First-principles data

Task: estimate the sX-LDA result for In2TeSe (P2/m) (remark: doubtful: it includes the strain energy of another functional's geometry).
Answer: ΔE_mix vs. R-3m InTe and R-3m InSe 9.331 meV atom⁻¹